Computed values

| Formula | Case | Method | Remark | Stable charge state at the VBM of amorphous In₂O₃ [e] |
|---|---|---|---|---|
| vacant O site with NH introduced, near the interface of amorphous HfO₂ on amorphous In₂O₃ | a-In₂O₃ side of interface 1, d = 0.6 Å | DFT-HSE06 | one site in one model; shallow levels aren't counted; the passivant doesn't stay bonded at the defect; the defect moves or rebonds away from this site; includes a wider rearrangement of the stack; a more oxidized form may be more stable | 6 |